Compound, Symmetry, Case, Functional, Surface energy [J/m²]
hexagonal FeNi, P6̄m2, "(112̄0) slab, 6.2 Å thin film", EAM (force field), 1.8